Computed values

According to r²SCAN, CaPr2Cu4P4 (space group P-3m1) (remark: only rough, in a semimetal) has an ωp,mid/ωp,max (principal values) of 1.

At the r²SCAN level, a (02-21)-oriented surface of In3Ni2 (space group P-3m1) (without spin polarization) shows a WF of 4.28 eV.

According to r²SCAN+rVV10, AlBaGeF (space group P4/nmm) has a bandwidth of hyperbolic dispersion of 0.14 eV, a chroma √(a*² + b*²) of 14, a lightness L* of 65, an a* (redness/greenness) of 2, a yellowness (b*) of -14 and a solar absorption efficiency of a flat surface of 68 %.

At the AMSET without the carriers' screening of phonons (r²SCAN's bands fitted to HSE06's, with spin-orbit coupling) level, rhombohedral Al4C3 (space group R-3m) shows an electron mobility at room temperature (AMSET) of 394 cm² V⁻¹ s⁻¹, an n-type PF_max at room temperature calculated with AMSET of 16.1 μW/(cm K²), a Seebeck coefficient calculated with AMSET at room temperature and an electron concentration of 10¹⁹ cm⁻³ of -249 uV/K, a zT_max (n-type, 300 K, assumed κ_lat) of 0.43, an electron drift mobility along the second-best axis at room temperature from AMSET of 515 cm² V⁻¹ s⁻¹ and an intrinsic electron–polar-phonon scattering rate at room temperature of 10.7 per ps.

According to r²SCAN, low clinoenstatite magnesium metasilicate has a formation energy of -3.07 eV/atom. In the lab, MgSiO3 (P21/c) shows a formation enthalpy of -1545 kJ/mol (enstatite (monoclinic), 298 K).

According to r²SCAN, a (10-11)-oriented surface of hexagonal close-packed osmium has a WF of 5.29 eV. As measured, Os (P63/mmc) has a work function of 5.93 eV (thermionic).

At the G₀W₀@r²SCAN level, GaMgAgSe3 (space group Cm) shows a G₀W₀ valence-band complexity factor of 4.5, a hole mass mh at the G_0W_0 level (min. over directions) of 0.31 m_e, a G0W0 hole effective mass along the heaviest direction of 11.63 m_e, an assured Nv*K* for holes from single-shot GW of 3.7 and an assured valence-band density of states effective mass in the G0W0 approximation of 1.90 m_e.

At the HSE06 level, VLaN3 (space group P21/c) shows a calculated minimum direct band gap of 1.60 eV.

At the phonons at Γ and the response to a field (r²SCAN) level, Mg2ZnBN3 (space group P63/mmc) shows an εs (AMSET input) of 8.4 and an effective phonon energy for polar optical scattering of 69 meV.

According to r²SCAN, La2SeS2 (space group P-3m1) has a density of 4.95 g cm⁻³, an energy relative to competing phases of 18 meV per atom and a cohesive energy of the solid of 5.71 eV/atom.

According to r²SCAN, NbBa3O6 (space group P1) has a modulus of elasticity in shear of 29 GPa and an elastic modulus (E) of 78 GPa.

At the G0W0 with spin-orbit coupling level, Ag2Al2TeS3 (space group C2) shows a calculated band-gap energy of 2.88 eV.

At the derived from Berry phases for the Born charges (r²SCAN+U) level, Gd4Mo4O11 (space group Pbam) shows a maximum principal-axis Born charge Z* for Mo of 3.51 e.

At the AMSET without the carriers' screening of phonons (r²SCAN's bands fitted to HSE06's, with spin-orbit coupling) level, Lu6WO12 (space group R-3) (temperature: 900, bands: hse06, carriers: electrons, doping: 19) shows an electron mobility at 900 K (AMSET) of 0.0 cm² V⁻¹ s⁻¹, an electron drift mobility along the second-best axis at T = 900 K from AMSET of 0.0 cm² V⁻¹ s⁻¹, a polar optical phonon (POP) fraction of intrinsic electron scattering at 900 K of 74 %, an intrinsic electron–polar-phonon scattering rate at 900 K of 758.4 per ps, a μn from AMSET at 900 K and 10¹⁹ electrons/cm³ of 0.0 cm² V⁻¹ s⁻¹ and an AMSET n-type conductivity at 900 K for n = 10¹⁹ cm⁻³ of 0.00 S/cm.

According to r²SCAN+rVV10, BeCdSn2As4 (space group I-4) has a modulus of elasticity in shear of 34 GPa and an elastic modulus (E) of 87 GPa.

At the HSE06, on the structure from r²SCANh level, Sc2TeO6 (space group P321) shows an electronic contribution to the relative permittivity at the HSE06 level of 3.77.